First-principles data

According to r²SCAN, a Zn atom (neighbours O at 1.99, 2.01 and 2.01 Å; nearest metal Zn at 2.65 Å; 1.86 Å from the defect) with the most spin in its sphere at an O vacancy (charge +1; the missing O was bonded to 1 Ga and 3 Zn; nearest metals Zn at 1.8 Å, Zn at 1.9 Å, Zn at 2.6 Å, Ga at 3.0 Å and In at 3.4 Å) in InGaZnO₄ with an amorphous structure (remark: a learned potential made the glass; this form is never the stable one in HSE06) has a s-orbital spin population in the atom's PAW sphere of 0.079 electrons, an atomic p spin population (PAW sphere) of 0.061 electrons and a d contribution to the atomic spin moment inside the PAW sphere of -0.004 electrons.